## ordered Zn0.25Hg0.75Se0.125S0.125Te0.75 (R3m, rhombohedral)
LDA results
remark: doubtful: the gap is so narrow that the bands may be crossed or inverted
calculated band gap: 0.03 eV

## LaSb2FeO6 (R3, rhombohedral), at a pressure of 2.5 GPa
PBEsol results
magnetic moment: 0.50 μB/atom

## ordered NiGe0.25Si0.75 (R3, rhombohedral), under uniaxial strain of +2.4% in the [1-100] direction
LDA results
volume: 11.4 Å³/atom

## CrNbVN3 (P-62m, hexagonal)
PBEsol results
remark: doubtful: it includes the strain energy of another functional's geometry
energy relative to the P-6 order: -8.594 meV/atom